formula & system & method & remark & interaction energy at a separation of 2 Å [eV] & interaction energy at a separation of 2.2 Å [eV] & interaction energy at a separation of 2.4 Å [eV] & interaction energy at a separation of 2.6 Å [eV] & interaction energy at a separation of 2.8 Å [eV] & interaction energy at a separation of 3 Å [eV] \\
\hline
an isolated pair of neutral K and Kr atoms & lowest electronic state found, relative to the separate atoms & scalar-relativistic ωB97M-V & not checked against measurements & 5.740 & 2.962 & 1.514 & 0.776 & 0.406 & 0.223 \\